Compound, Symmetry, System, Functional, Remark, Result
PF2O(a) → PFO(a) + F(a) on the Rh(111) facet, -, -, harmonic transition-state theory on RPBE//rev-vdW-DF2, -, "log10 of the forward rate constant in s⁻¹ (200 °C) -0.7; log10 of the forward rate constant in s⁻¹ (300 °C) 1.7; log10 of the forward rate constant in s⁻¹ (400 °C) 3.3; log10 of the backward rate constant in s⁻¹ (300 °C, per site at unit coverages) 7.3"
gaseous SiCpMe2⁻, -, "singlet, anion of: (cyclopentadienyl)dimethylsilicon", ωB97X-D3(BJ), -, shortest Si-C distance (center to ligand) 1.929 Å; longest Si-C distance (center to ligand) 3.730 Å; C-Si-C angle 98 degrees; smallest C-Si-Cp angle 78 degrees; largest C-Si-Cp angle 102 degrees
InN, #186, "Te_N at the inversion domain boundary with the IDB* structure on the (10-10) plane, charge state +1", PBEsol on r²SCAN geometries, not checked against measurements, "segregation energy (on the site nearest the fault plane, negative if bound) 0.038 eV; segregation energy (on the lowest site near the fault, negative if bound) -0.066 eV"
amorphous SiO2 with 4.1 OH per nm², -, "reaction O-[C3H9Si]* + MoO2Cl2 → O-MoOCl2(O[C3H9Si])* at a full inhibitor layer of (diethylamino)trimethylsilane (bound by SiMe3(NEt2) + H* → SiC3H9* + C4H11N; 2.8 per nm²), 1.45 nm² cell, gas at 10 Pa", transition-state theory on HSE06-D3(BJ)//r²SCAN+rVV10, not checked against measurements; one patch of a glass that a learned potential made; the slab has a lower form; with estimated vibrations, log10 of the rate constant of the reaction from the adsorbed state in s⁻¹ (400 °C) 0.0
"Mo(C6H6)2 adsorbed on hydroxylated monoclinic ZrO2(-111), with 4.5 bridging OH per nm²", -, "coverage 0.75 per nm², intact", rev-vdW-DF2//r²SCAN+rVV10, not checked against measurements, adsorption energy (negative if bound) -0.74 eV
TiN(001)/a-HfO2/TiN(001) stack, -, Ti atom (bonded to 1 O at 1.89 Å and 5 N at 2.05 to 2.16 Å; bonded to the added O; in the electrode's outer plane) at interstitial O (1.7 Å into the amorphous HfO2 from the electrode's outer plane) in a stack, PBEsol ΔSCF on r²SCAN geometries, "atoms' shifts narrowly missed their lab check; one small model of the interface; the stack has a lower, rebuilt form; includes a wider rearrangement of the stack; atoms move off their sites", "core-level Ti 2p3/2 binding energy (from the Fermi level, calibrated to one measured line) 455.70 eV; core-level Ti 2p binding-energy shift (relative to the mean line inside the electrode without the defect) 0.09 eV; initial-state part of the Ti 2p shift (relative to the mean line inside the electrode without the defect) -0.03 eV; final-state (screening) part of the Ti 2p shift (relative to the mean line inside the electrode without the defect) 0.12 eV"
the reaction dmap* → CH3N(CH3)CH2C(CH3)O* + H* on Ni(111), -, dmap: 1-dimethylamino-2-propoxide, harmonic transition-state theory on optB88-vdW//rev-vdW-DF2, the same calculation in rev-vdW-DF2 missed its lab check on barriers, "log10 of the forward rate constant in s⁻¹ (200 °C) 4.6; log10 of the forward rate constant in s⁻¹ (300 °C) 6.1; log10 of the forward rate constant in s⁻¹ (400 °C) 7.2; log10 of the backward rate constant in s⁻¹ (300 °C, per site at unit coverages) 7.0"
aqueous oxidation of the Si-As bond of SiH2(OH)-AsH2 (a cluster model of arsenic-doped silicon) by peracetic acid, -, "3 extra explicit H2O, [etchant] = 1 M, multistep oxidation pathway", ωB97M-V/C-PCM//B3LYP-D4, this method missed its lab check, Gibbs energy of the product complex relative to the separated reactants (25 °C) -368.2 kJ/mol
gaseous RhCl, -, name: rhodium monochloride, r²SCAN-D4//ωB97X-D3(BJ), "the singlet is spin-contaminated, so the true gap is probably about twice this", electronic energy of the singlet relative to the triplet 0.36 eV
"Cu2 supported on Si(100)-2×1 saturated with NH2 and H (one of each per dimer, all NH2 on the same side of the row)", -, "lowest-lying isomer found, unreacted with the support", PBEsol, the same calculation in r2SCAN+rVV10 missed its lab check; an atom lies within the surface; may include a change of the surface itself; includes the cost of raising sunken adatoms to the surface; a much lower form may have been missed; rests on an intact structure that is metastable against reacting with the surface, binding energy per atom against isolated adatoms (positive if bound) 0.23 eV; energy to detach one atom as an isolated adatom 0.47 eV
C, Fd-3m, "interstitial Zn, charge -1, 1 unpaired electron, no free-carrier scattering, 1e20 defects/cm³", r²SCAN + T-matrix and Boltzmann transport, this method missed its lab check on dopants that give free carriers; leaves out scattering by the defect's spin or reorientation, lattice thermal conductivity at 300 K (free paths limited by boundaries to 20 nm) 57.2 W/(m K); lattice thermal conductivity at 300 K (free paths limited by boundaries to 100 nm) 137 W/(m K); lattice thermal conductivity at 300 K (free paths limited by boundaries to 1000 nm) 236 W/(m K)
wurtzite GaN, P63mc, "K on Ga's site, in the growth that favours it most, with chemical potentials relative to the elements of -0.18 eV for K and -0.27 eV for Ga", r²SCAN with HSE06 band edges + a polaron self-interaction correction, not converged with the cell's size; not checked against measurements, formation energy with Fermi level at valence band top (charge -1) 7.94 eV; formation energy with Fermi level in mid gap 6.33 eV
CH2CC(O)CHCCC(a) → CHCC(O)CHCCC(a) + H(a) on the Ir(211) facet, -, -, optB88-vdW//rev-vdW-DF2, the same calculation in rev-vdW-DF2 missed its lab check, activation barrier from the adsorbed reactant 0.95 eV
tetragonal (P42/nmc) ZrO2 with Ti on 6.25% of the cation sites, -, "clamped to the polar phase's (001) plane at 0% biaxial strain, in its own lowest orientation, one quasi-random Zr30Ti2O64 cell", LDA, not checked against measurements, shortest edge of the pseudocubic cell 4.995 Å; middle edge of the pseudocubic cell 5.018 Å; longest edge of the pseudocubic cell 5.201 Å
gas-phase reaction Sc(dmp)3 → Sc(dmp)2 + dmp, -, dmp: 3-dimethylaminopropyl, PBE0-D3(BJ), not checked against measurements; the functionals disagree widely, bond dissociation enthalpy at 298 K 302.1 kJ/mol; reaction entropy at 298 K and 1 bar 248 J/(mol K)
Ta, Im-3m, "in shear on (112) along [11-1], other stresses relaxed", r2SCAN, -, volume change (at 28% shear strain) 2.5 %; volume change (at 31.5% shear strain) 3.0 %; volume change (at 35% shear strain) 3.6 %; volume change (at 38.5% shear strain) 4.3 %; volume change (at 42% shear strain) 4.9 %; volume change (at 45.5% shear strain) 5.5 %
"wurtzite AlN alloyed with Y at 16.7% of cation sites, with Y filling contiguous (0001) planes in turn", -, "Al40Y8N48 periodic cell, no epitaxial constraint, relaxed lattice, free of domain walls", PBEsol, not checked against measurements, "piezoelectric constant e33 1.42 C/m²; piezoelectric constant e31 -0.47 C/m²; piezoelectric constant e15 -0.59 C/m²; piezoelectric constant e31,f of a clamped film -1.03 C/m²"
O vacancy near the a-Al2O3/SnO(001) interface, -, "1.1 Å into the amorphous Al2O3 from interface 1, total charge +1, reaction: H in the O vacancy → the vacancy + H on a nearby anion", r²SCAN+rVV10, one path at one site in one model; only H's modes are counted; not checked against measurements, zero-point correction to the forward barrier (with hydrogen) -0.071 eV; zero-point correction to the forward barrier (with deuterium) -0.050 eV; zero-point correction to the reverse barrier (with hydrogen) -0.150 eV; zero-point correction to the reverse barrier (with deuterium) -0.106 eV; zero-point correction to the reaction energy (with hydrogen) 0.080 eV; zero-point correction to the reaction energy (with deuterium) 0.056 eV
"Ge-doped m-Hf0.5Zr0.5O2 (space group P21/c), 6.25 cat.% Ge, with uncompensated O vacancies at 1.56% of O sites", -, "zero stress, one Hf15Zr15Ge2O63 special quasirandom structure (SQS)", PBEsol, not checked against measurements, mean static permittivity (at fixed strain) 19.4; mean optical permittivity 5.18; lowest principal static permittivity (at fixed strain) 16.5; middle principal static permittivity (at fixed strain) 19.8; highest principal static permittivity (at fixed strain) 21.8
"polar orthorhombic ZrO2 (Pca2₁) with N on 3.12% of anion sites, charge-compensated by vacancies on 1.56% of O sites", -, "Zr32O61N2 cell, single-domain (111) film at +2% equibiaxial strain, index 1 for the long axis and 3 for the direction of polarization with respect to fluorite", LDA, not checked against measurements, elastic constant C11 343 GPa; elastic constant C22 379 GPa; elastic constant C33 381 GPa; elastic constant C23 127 GPa; elastic constant C13 108 GPa; elastic constant C12 134 GPa
amorphous In-Ga-Zn-O (In:Ga:Zn = 1:3:2), -, "O atom (bonded to 2 Ga and 2 Zn; 3.59 Å from the defect) at an O vacancy (charge 0; the missing O was bonded to 2 In and 1 Ga; nearest metals In at 1.6 Å, Ga at 1.9 Å, In at 2.0 Å, Ga at 3.2 Å and Ga at 3.2 Å)", HSE06 on r²SCAN geometries, such values missed their lab check; a learned potential made the glass, quadrupole coupling C_Q of ¹⁷O -2.33 MHz
P21/c monoclinic ZrO2 with 6.25% Al and 6.25% Gd cation-site substitution and 3.12% compensating O-site vacancies, -, "zero stress, one Zr28Al2Gd2O62 special quasirandom structure (SQS)", LDA, not checked against measurements; a more distorted form of the stress-free polar phase is lower, energy relative to the polar Pca21 phase -39.6 meV per formula unit
a-InGaZnO4 cooled at a rate of 3 × 10¹² K/s, -, "Zn atom (bonded to 4 O; 2.67 Å from the defect) at interstitial H (charge +1; as a hydroxyl; nearest metals Zn at 2.4 Å, Zn at 2.4 Å, In at 2.6 Å, Zn at 2.7 Å and In at 2.9 Å)", r2SCAN, "not checked against measurements; a learned potential made the glass; without the cell's charged background, about 0.2 eV higher per unit of positive charge; with the core hole its sign may differ", initial-state Zn 1s binding-energy shift (relative to its element's mean in the defect-free film) 0.24 eV; initial-state Zn 1s binding-energy shift (relative to the same atom without the defect) 0.10 eV
the gas-phase dissociative ionization e⁻ + IrBr(CO)3 → IrBr(CO)2 + CO⁺ + 2 e⁻, -, -, PBE0-D3(BJ)//ωB97X-D3(BJ), not checked against measurements, thermochemical threshold energy at 0 K 15.60 eV
"RuAl(001)/BaTiO3(001)/RuAl(001) capacitor (P4mm film, Ru-terminated electrodes) under short-circuit boundary conditions", -, "17-cation-layer film, TiO2 termination, CsCl-structured RuAl strained to the film lattice, abrupt monodomain model", r²SCAN+rVV10, "not checked against measurements; the electrode is strained by up to 5.9%; carriers spilled into the film in r2SCAN+rVV10, so barriers and fields reflect a pinned band edge, not the interface", out-of-plane polarization in the film's middle as a share of the bulk's 76 %
adsorbed CH2OH on the Al-terminated γ-TiAl(110) surface, -, -, RPBE//rev-vdW-DF2, the same calculation in rev-vdW-DF2 missed its lab check, "formation energy (against CH4(g), H2O(g) and H2(g)) 1.65 eV"
isolated As⁰–Pd⁰ atom pair, -, "lowest-lying state found, measured from the free-atom dissociation limit", scalar-relativistic Hartree-Fock, not checked against measurements, interaction energy (1.3 Å apart) 40.88 eV; interaction energy (1.4 Å apart) 25.40 eV; interaction energy (1.5 Å apart) 15.70 eV; interaction energy (1.6 Å apart) 9.566 eV; interaction energy (1.8 Å apart) 3.218 eV; interaction energy (2 Å apart) 0.746 eV
V_O + S near the interface of a-HfO2 on a-In3GaZn2O8, -, "in the amorphous In3GaZn2O8, 0.5 Å away from interface 1", HSE06, one site in one model; a lower structure may be missing; not checked against measurements, binding energy (positive if bound) relative to a free S atom (charge +2 before and after) 2.27 eV
RhSi, Pnma, "randomly placed Si atoms on Rh sites, 12.0 per 100 lattice sites, or 24% of the Rh sites, atoms at rest, averaged over directions", PBEsol + Kubo-Greenwood, "not checked against measurements; the host has few or slow carriers, so it may be off severalfold; a cell changed shape, which a film might not allow", residual resistivity 269 μΩ cm; residual resistivity per defect concentration 22 μΩ cm per % of sites
Al2La, Fd-3m, -, PBEsol + defect scattering theory, not checked against measurements; this defect holds the excess only below a site fraction of about 4e-11 at 400 °C, "residual resistivity per at.% of excess Al (dilute limit, with La vacancy as the compensating defect) 44.7 μΩ cm"
amorphous Al2O3 with 7.2×10¹⁴ OH/cm², -, "reaction O-H* + MoCl5 → O-MoCl4* + HCl at a full inhibitor layer of iodoethane (bound by EtI + H* → C2H5* + HI; 4.5 per nm²), in-plane cell area 1.11 nm², pressure of the gas 10 Pa", transition-state theory on rev-vdW-DF2//r²SCAN+rVV10, "not checked against measurements; from a constrained structure, not a true saddle; one patch of a glass that a learned potential made; the slab has a lower form; with estimated vibrations", Arrhenius activation energy of the reaction from the adsorbed state (400 °C) 1.58 eV; log10 of the rate constant of the reaction from the adsorbed state in s⁻¹ (400 °C) 1.3; log10 of the reaction probability per collision (400 °C) -10.6
clean NiSi(010) slab (Miller indices referred to the Pnma cell with b shortest), -, "F atom (in FSi; bonded to Si) of reacted SiF2 (split into FSi (on Ni and Si) and F (on Si)), at a coverage of 0.89/nm²", PBEsol ΔSCF on r²SCAN+rVV10 geometries, "not checked against measurements; the thin slab distorts; the surface is metastable, as it has a lower form; other products may be lower", "core-level F 1s binding-energy shift (relative to F bonded to Si in gaseous SiF2, after adding the adsorbate-free surface's work function) -3.43 eV"